First-principles data

DD-r2SCANH with spin-orbit coupling gives Cl6CuK2Rh (#225) a DD-r²SCANH direct–fundamental gap difference Eg,dir − Eg of 0.53 eV.